hexagonal gallium nitride, missing gallium atom adjacent to a calcium-for-gallium substitution / r2SCAN (remark: Ca_Ga–v_Ga(+2) can rearrange into a lower defect; the host may rearrange around Ca_Ga–v_Ga(+2); Ca_Ga–v_Ga(+1) can rearrange into a lower defect; the host may rearrange around Ca_Ga–v_Ga(+1); Ca_Ga–v_Ga can rearrange into a lower defect) / transition level above valence band (+2/+1) -0.15 eV